At the r²SCAN level, YVO4 (P4/nbm) shows a m$_e$* (DOS) of 1.5 m₀, an effective conduction band density of states (300 K) of 4.5e+19 per cm³, an energy offset of the second conduction band from the first of 0.19 eV, a m$_h$* of 3.9 m₀, a m*$_{DOS}$,h of 11 m₀ and an effective density of states in the valence band at 300 K of 8.8e+20 per cm³.
At the r2SCAN+rVV10 level, Y$_2$NiSb$_4$ (P-4m2) shows an absorptive part of the interband relative permittivity at 0.5 eV of 98, an absorptive part of the interband relative permittivity at 0.75 eV of 48, an absorptive part of the interband relative permittivity at 1 eV of 27, an absorptive part of the interband relative permittivity at 1.25 eV of 18, an absorptive part of the interband relative permittivity at 1.5 eV of 15 and an absorptive part of the interband relative permittivity at 2 eV of 8.5.